formula & space group & case & functional & distance from the Pd atom to its nearest neighbour, S (charge +2) [Å] & distance from the Pd atom to its nearest neighbour, Ge (charge +1) [Å] & distance from the Pd atom to its nearest neighbour, S (charge 0) [Å] \\
\hline
ordered GeSe$_{0.75}$S$_{0.25}$ & P-1, No. 2 & Pd at an interstitial site, chemically ordered alloy & HSE06 & 2.36 & 2.36 & 2.29 \\